1. InSiP3 [Pnma], As on P's site, site 4c at 0.13 0.25 0.1, in the growth that favours it most: r2SCAN with HSE06 band edges formation energy (charge 0, Fermi level at VBM) 0.18 eV
2. orthorhombic Rb₂ZnH₄ [Pnma], V_H, Wyckoff 4c, x = 0.46, y = 0.25, z = 0.59, at equilibrium with the competing phases the host would decompose into: r2SCAN with HSE06 band edges formation energy (charge +1, Fermi level at VBM) -2.19 eV, formation energy (charge 0, Fermi level at VBM) 0.76 eV, formation energy (charge -1, Fermi level at VBM) 4.92 eV